First-principles data

Crystal, Space group, Functional, "Spin polarisation of the current, negative for the minority spin [%]", Lowest plasma frequency of any direction [eV], Highest plasma frequency of any direction [eV], Resistivity times mean free path [10⁻¹⁶ Ω m²], "Resistivity times mean free path, along the best axis [10⁻¹⁶ Ω m²]", "Resistivity times mean free path, along the worst axis [10⁻¹⁶ Ω m²]"
B2 RhGa, Pm-3m, r2SCAN meta-GGA, 0.00, 5.32, 5.32, 14.3, 14.3, 14.3
B2 CuBe, -, r2SCAN meta-GGA, 0.00, 9.73, 9.73, 6.3, 6.3, 6.3